Simulation summary

MgPd$_{4}$Pt$_{4}$ (I4/mmm); DFT-PBEsol; ΔH$_{f}$ -0.25 eV per atom
YP$_{5}$ (P2$_{1}$/m), +2% strain applied along the [100] axis; MACE-MPA-0+D3(BJ) (machine-learned potential); average volume per atom 19.9 A^3/atom
MoSn$_{3}$Se$_{8}$, 2D sheet; PBEsol+DMFT (remark: not the ground state); calculated E$_{g}$ 0.00 eV
Au$_{4}$Ge (I4/m); hybrid DFT (HSE06); calculated E$_{g}$ 0.00 eV
Ru$_{4}$O$_{5}$ (Cmcm); vdW-DF-cx (remark: doubtful: it includes the strain energy of another functional's geometry); ΔH$_{f}$ -0.57 eV per atom
BaCa3S4 (Cmmm); DFT-PBEsol; incompressibility 57 GPa
ordered In$_{2.5}$Al$_{0.5}$As$_{0.5}$P$_{3.5}$ (R3m), (0001) plane strained biaxially by -3%, remaining dimensions unchanged; DFT (r2SCAN); DOS within ~0.4 eV of E$_{F}$ 0.161 states/eV per atom; strain energy 25.91 meV atom⁻¹; average in-plane stress (σ$_{xx}$ + σ$_{yy}$)/2 (tensile > 0) -5.932 GPa
Fe$_{3}$CoPd$_{2}$Ni$_{6}$ (P4mm), (110) plane strained biaxially by +1.5%, remaining dimensions unchanged; HSEsol; net magnetic moment μ 1.46 Bohr magnetons per atom
PtNi$_{3}$Si$_{2}$ (P$\bar{6}$m2), at 1.5 GPa; SevenNet-0 (machine-learned potential); average volume per atom 12.1 A^3/atom
C$_{10}$H$_{12}$N$_{2}$O$_{4}$ (P$\bar{1}$); DFT (LDA); calculated minimum vertical band gap 4.030 eV
ordered NaCd$_{0.5}$Zn$_{0.5}$F$_{3}$ (Fm$\bar{3}$m); MN12-SX; calculated E$_{g}$ 4.57 eV
Fe$_{3}$Ni$_{4}$ (R3); DFT-PBEsol; ΔH$_{f}$ 0.00 eV per atom